DFT results

ferroelectric LiNbO3 [R3c] was studied in r²SCAN+rVV10 (on a learned potential's structures, which DFT didn't relax again where its forces were small, with any size correction from that potential's own relaxations), where its oxygen vacancy migration energy for three-dimensional diffusion equals 0.84 eV.
Mg$_{3}$NiO$_{4}$ [Pm-3m, no. 221] (ion: O, by: vacancy, directions: 3) was studied in r²SCAN+U (on a learned potential's structures, which DFT didn't relax again where its forces were small, with any size correction from that potential's own relaxations), where its oxygen vacancy migration energy for three-dimensional diffusion equals 2.34 eV.
Ba$_{2}$ZnWO$_{6}$ [Fm-3m, no. 225] was studied in r²SCAN (on a learned potential's structures, which DFT didn't relax again where its forces were small, with any size correction from that potential's own relaxations), where its oxygen vacancy migration energy for three-dimensional diffusion equals 1.42 eV.